Computed values

* Pca2₁ Hf0.5Zr0.5O2 with Ca on 6.25% and Ta on 12.5% of the cation sites, stress-free boundary conditions, one quasirandom Hf13Zr13Ta4Ca2O64 simulation cell, whole-cell polarization switching that swaps polar and spacer layers: r2SCAN+rVV10 (remark: not checked against measurements) ΔEsw (switching barrier) 56.4 meV per formula unit, E_reversed − E_initial (dopants fixed in place) 4.7 meV per formula unit, switched charge density along c divided by two (Ps) 53.4 μC cm⁻²
* magnesium oxide, gallium–hydrogen defect pair (Ga_Mg–H_i), charge 0, C3v symmetry, local vibrational mode: the 2nd highest of 2, a bend or wag of H across its bond to Ga, 2-fold degenerate: r²SCAN ν_harm 1159 cm⁻¹, harmonic frequency from the reduced set of displacements used to compare functionals 1161 cm⁻¹, harmonic LVM frequency ω after D-for-H substitution at the defect 867 cm⁻¹
* 4H-silicon carbide, aluminum–carbon defect pair (Al_Si–C_Si), polytype 4H, defect charge -1, Si position with 4-fold C coordination at 1.88-1.89 Å: r²SCAN (remark: such values missed their lab check) initial-state ΔBE(C 1s) vs. defect-free crystal (single atom at r = 1.0 Å from defect center) -0.33 eV, initial-state ΔBE(C 1s) vs. defect-free crystal (single atom at r = 1.5 Å from defect center) 3.12 eV, initial-state C 1s core-level binding-energy shift relative to the perfect crystal, averaged over 2 atoms 2.3 Å from the defect center 0.41 eV, initial-state C 1s core-level binding-energy shift relative to the perfect crystal, averaged over 2 atoms 2.5 Å from the defect center -1.11 eV, initial-state Si 2p core-level binding-energy shift relative to the perfect crystal, averaged over 4 atoms 2.6 Å from the defect center -0.46 eV, initial-state ΔBE(C 1s) vs. defect-free crystal (single atom at r = 3.1 Å from defect center) 0.40 eV
* AlF3, recoiling F atom, α-AlF3 structure, bonded to 2 Al, 176-atom cell at 0 K, kicked about 3° off [11-20], 39° from pointing at a bonded neighbour, on a line that passes 0.2 Å from the F atom 4.8 Å ahead, one trajectory after a recoil of 22.6 eV: RPBE on r2SCAN geometries (remark: not checked against measurements) stored defect energy after relaxation 5.57 eV
* Mo((CH3)3CN)2(N(CH3)2)2* → Mo((CH3)3CN)2(CH3NCH2)(N(CH3)2)* + H* on Mo(110) with 5.7 CH3/nm² preadsorbed, supercell area of 1.75 nm²: harmonic transition-state theory on RPBE//rev-vdW-DF2 (remark: getting through the layer probably has a higher barrier; may be too fast, as any rise to the separated fragments isn't counted; the reactant is unbound in this method, so this means little) log10 of the rate constant of the forward reaction in s⁻¹ at 200 °C -44.6, log10 of the rate constant of the forward reaction in s⁻¹ at 300 °C -35.9, log10 of the rate constant of the forward reaction in s⁻¹ at 400 °C -29.7
* gas-phase ligand-exchange reaction WH(O)2Cl + SiH4 → WH2(O)2 + SiH3Cl: transition-state theory with Eckart tunneling on ωB97M-V//ωB97X-D3(BJ) (remark: not checked against measurements) log10 of the per-collision reaction probability at 100 °C in the high-pressure limit -18.0, log10 of the per-collision reaction probability at 200 °C in the high-pressure limit -15.1, log10 of the per-collision reaction probability at 300 °C in the high-pressure limit -13.2, log10 of the per-collision reaction probability at 400 °C in the high-pressure limit -11.8
* IrSi in Pnma, Ga migration by the interstitial mechanism, axes b < a < c: r²SCAN (remark: not checked against measurements) migration energy along [010] 0.55 eV, migration energy in the (100) plane 1.20 eV, migration barrier in all three dimensions 1.51 eV, solution energy at the highest saddle point, relative to bulk Ga 2.49 eV, true interstitial energy above the ground-state configuration on a host lattice site 0.42 eV, activation energy for migration as a true interstitial, with no stop on a host atom's site 1.56 eV
* Cd-doped GaAlAs2 (P-4m2, 1.4×10²¹ cm⁻³, 12.5% of Ga sites substituted), long-range-ordered alloy, regularly spaced neutral dopants, constrained to the pristine r2SCAN cell: r²SCAN (remark: not checked against measurements) SOC-induced change in E_VBM − EF (undoped host, rigid-band approximation, same hole concentration) 0.094 eV